{"formula": "Cr2RuC", "sg": "R3m", "xc": "DFT (r2SCAN)", "maximum spin moment within an atomic sphere [μB]": 1.23}
{"formula": "Mn₂Pd₃Sn", "sg": "C2/m", "xc": "DFT (r2SCAN)", "maximum spin moment within an atomic sphere [μB]": 4.19}
{"formula": "Bi2MgRuO6", "sg": "P21/c", "xc": "DFT (r2SCAN)", "maximum spin moment within an atomic sphere [μB]": 1.07, "energy difference E_non-AM − EAM between the most stable non-altermagnetic and altermagnetic orders [meV per magnetic atom]": -6.9}
{"formula": "Ta₅VMn₄", "sg": "P4/mmm", "xc": "DFT (r2SCAN)", "maximum spin moment within an atomic sphere [μB]": 0.69}
{"formula": "CaFe2Si3", "sg": "Cmcm", "xc": "DFT (r2SCAN)", "maximum spin moment within an atomic sphere [μB]": 1.55}
{"formula": "Fe₃(O₂)₄(PO₄)₂", "sg": "P-1", "xc": "r²SCAN+U+rVV10", "maximum spin moment within an atomic sphere [μB]": 3.77}
{"formula": "Ba₂MnNbS₆", "sg": "Fm-3m", "xc": "DFT (r2SCAN)", "maximum spin moment within an atomic sphere [μB]": 3.75}
{"formula": "Cs₃KPu₂Br₉", "sg": "P-1", "xc": "r²SCAN+U", "maximum spin moment within an atomic sphere [μB]": 5.18}
{"formula": "C₅H₉GdN₂O₈", "sg": "C222₁", "xc": "r²SCAN+rVV10", "maximum spin moment within an atomic sphere [μB]": 6.87, "avg. spin splitting (VBM − 1 eV to VBM) [eV]": 0.006, "splitting between spin-up and spin-down bands averaged over the bottom 1 eV of empty states [eV]": 0.006, "energy difference E_non-AM − EAM between the most stable non-altermagnetic and altermagnetic orders [meV per magnetic atom]": 0.0}
{"formula": "URh₂Ge₂", "sg": "P4/nmm", "xc": "DFT (r2SCAN)", "maximum spin moment within an atomic sphere [μB]": 2.45}
{"formula": "Sc₄In", "sg": "I4/mmm", "xc": "DFT (r2SCAN)", "maximum spin moment within an atomic sphere [μB]": 0.61}
{"formula": "Rb₃Mn₂GeCl₉", "sg": "P-3m1", "xc": "r²SCAN+U+rVV10", "maximum spin moment within an atomic sphere [μB]": 4.44}
{"formula": "Zn₂FeRh₃O₈", "sg": "R-3m", "xc": "r²SCAN+U", "maximum spin moment within an atomic sphere [μB]": 4.00}
{"formula": "La₂MnScS₆", "sg": "P2₁/c", "xc": "DFT (r2SCAN)", "maximum spin moment within an atomic sphere [μB]": 3.65, "energy difference E_non-AM − EAM between the most stable non-altermagnetic and altermagnetic orders [meV per magnetic atom]": -2.6}
{"formula": "C₁₈H₁₆MnN₅O₄", "sg": "P-1", "xc": "r²SCAN+rVV10", "maximum spin moment within an atomic sphere [μB]": 3.15}
{"formula": "ScZrSi", "sg": "P-62m", "xc": "DFT (r2SCAN)", "maximum spin moment within an atomic sphere [μB]": 0.40}